Calculated properties

HSE gives chromium at the gallium position in zinc-blende gallium arsenide (charge 0, spin 3/2, about C3v symmetry, nucleus: Cr with 4 As at 2.46 to 2.47 Å, part of the defect and with the most spin) (remark: transition-metal guests' couplings missed their lab check; the orbital term is left out, and may be large) an isotropic ⁵³Cr hyperfine coupling constant of 13.1 MHz and a ⁵³Cr dipolar hyperfine coupling A_dip (A∥ = A_iso + 2A_dip) of -4.09 MHz.